When a sheet of TaMo3ReS10 (Cm) (2 layers) is calculated with rVV10 (remark: doubtful), the electron affinity is 4.96 eV.
When the (100) surface of Ga5P3As2 (C2) (4.4 Å film) is calculated with PBEsol, the ionisation energy is 4.77 eV.
When MoPd6Zn (P4/mmm) is calculated with r2SCAN, the cell volume per atom is 14.7 Å^3/atom.
We ran PBEsol on an indium substitutional on cadmium (In_Cd) in CdZn3Se3Te (R3m) (1 in every 4 substituted) and found that its substitution energy E_sub is 1.05 eV.